The (11-20) surface plane of Ru3 Sb2 Ti2 in R3m, no. 160 (10.9 Å film) was studied in HSEsol, where its ionization energy equals 4.25 eV.
Within hybrid DFT (HSE06), the (101) surface of BaSr2Sc2O6 in I4/mmm (8.0 Å film) is found to have an ionization energy of 5.29 eV.
Within DFT (PBEsol), an atomically thin sheet of O6 Pt2 Sn1 in C2/m, no. 12 (2 layers) is found to have an ionization energy of 6.85 eV.
Within PBEsol+D3, an atomically thin sheet of Ga2 S1 Se1 is found to have an ionization energy of 5.79 eV.
Within TM, the (010) surface of AgMnO2 in C2/m (8.6 Å film) (remark: not the ground state) is found to have an ionization energy of 4.12 eV.
Within LAK, the (11-20) surface of NaInSe2 in R-3m (9.9 Å film) is found to have an ionization energy of 5.24 eV.
The (100) surface plane of Mg3 Mn1 O4 in I4/mmm, no. 139 (4.3 Å film) was studied in DFT (PBEsol) (remark: not the ground state), where its ionization energy equals 2.56 eV.
Within hybrid DFT (HSE06), a sheet of GeI2 in P63mc (1 layer) is found to have an ionization energy of 6.29 eV.